Calculated properties

Formula  Symmetry  Method  Cell volume per atom [Å3/atom]
tetragonal LaAu4Ga3  P4/mmm, tetragonal  r2SCAN meta-GGA  20.1
orthorhombic Sr4Ni3As  Pmm2, orthorhombic  HSE06 hybrid DFT  26.7